Task: estimate the HSE06 result for BaTiTa2O8 (space group P-3m1) (on the lattice of BaTiV2O8).
Answer: calculated smallest direct gap 4.740 eV

Task: estimate the DD-PBE0 result for ordered Si0.5Ge0.5 (space group P63mc).
Answer: calculated smallest direct gap 1.141 eV

Task: estimate the LDA result for TaGa (space group Cmcm).
Answer: density of states within about 0.2 eV of the Fermi level 0.224 states/eV per atom and mean Fermi velocity 5.217 10⁵ m/s

Task: estimate the r2SCAN result for Ge4PbC3 (space group P3m1) (remark: without LO-TO splitting).
Answer: highest zone-center phonon 799 cm⁻¹

Q: What does r2SCAN give for the calcium palladium silver phosphide Ca2PdAgP2 (space group P-6m2)?
A: The volume is 20.4 Å³ per atom.

Q: What does HSE06 give for BaGeF6 (space group R-3) (remark: without LO-TO splitting)?
A: The highest zone-center phonon is 632 cm⁻¹.

Task: estimate the r2SCAN result for Na2HgSnSe2S2 (space group C2).
Answer: formation energy -0.78 eV per atom

Q: What does PBEsol give for the barium aluminum tantalum oxide Ba2AlTaO6 (space group P4/mmm)?
A: The bulk modulus is 173 GPa.

Q: What does rev-vdW-DF2 give for HfSTe (space group P63mc) (remark: without LO-TO splitting)?
A: The highest zone-center phonon is 281 cm⁻¹.

Q: What does HSE06 give for sphalerite (ZnS) (+3% uniaxial strain along [110], other dimensions held)?
A: The calculated band gap is 3.18 eV.
When unstrained ZnS (zincblende, F-43m) is measured, the band gap is 3.68 eV (300 K).

Task: estimate the PBEsol result for the titanium palladium antimonide Ti6PdSb2 (space group P-62m).
Answer: calculated band gap 0.00 eV

Task: estimate the PBEsol result for AgInGeSe4 (space group I-4) (+1.5% uniaxial strain along [001], other dimensions held).
Answer: calculated smallest direct gap 0.760 eV

Q: What does r²SCAN+D3(BJ)-ATM give for Li2NbPO6 (space group R-3)?
A: The calculated band gap is 3.65 eV.

Task: estimate the PBEsol on HSE06 bands+SOC result for HfGeO4 (space group Cmmm).
Answer: electron mobility at 300 K (mean over directions) 207.9 cm²/(V s), electron mobility at 300 K (in the strained plane, on average) 172.9 cm²/(V s) and electron mobility at 300 K (normal to the strained plane) 278.1 cm²/(V s)

Task: estimate the r2SCAN result for the Re-Rh compound ReRh2 (space group Cmcm) (at 2.5 GPa).
Answer: density of states within about 0.2 eV of the Fermi level 0.596 states/eV per atom

Task: estimate the PBEsol result for the Hf-Ta-Pd compound Hf3TaPd2 (space group P4mm) (on the lattice of Hf3ZrPd2).
Answer: resistivity times mean free path, ρλ (along c) 33.48 10⁻¹⁶ Ω m²

Q: What does PBEsol give for BNbO4 (space group I-4)?
A: The formation energy is -2.53 eV per atom.

Task: estimate the r2SCAN result for the Ta-W-Mo compound TaW2Mo5 (space group I4/mmm).
Answer: formation energy -0.08 eV per atom

Q: What does HISS give for HfRuNiZn (space group Pmmm)?
A: The calculated band gap is 0.00 eV.

Q: What does PBEsol give for the Ni-Ag-Sn compound NiAg2Sn2 (space group P-6m2)?
A: The density of states within about 0.2 eV of the Fermi level is 0.372 states/eV per atom, the shear modulus (Hill average) is 38.90 GPa, the Young's modulus (Hill average) is 103.6 GPa, the elastic constant C11 is 156.5 GPa, the elastic constant C12 is 84.78 GPa and the elastic constant C13 is 65.61 GPa.

Task: estimate the PBEsol result for the Mg-Rh-Pd compound Mg6Rh2Pd (space group P-3m1) (remark: without LO-TO splitting).
Answer: highest zone-center phonon 332 cm⁻¹

Task: estimate the PBEsol result for the copper chromium selenide CuCrSe2 (space group R3m).
Answer: magnetic moment 0.75 μB per atom

Q: What does PBEsol give for Ta2NbGeSi5 (space group C2)?
A: The lowest optical phonon at the zone centre (negative if imaginary) is 108.8 cm⁻¹, the electron-phonon coupling constant λ is 0.408 and the electrons' mean free path at 300 K is 6.803 nm.

Task: estimate the LDA result for In2SnS (space group I-42d) (+0.75% biaxial strain in the (001) plane).
Answer: lowest optical phonon at the zone centre (negative if imaginary) 38.48 cm⁻¹